DFT results

compound	case	functional	remark	quadrupole coupling C_Q of ⁶⁷Zn [MHz]
amorphous In-Zn oxide (In:Zn = 1:3)	Zn atom (bonded to 5 O at 2.00 to 2.17 Å), defect-free, quenched sample 3	HSE06 on r2SCAN geometries	such values missed their lab check; a learned potential made the glass	-4.0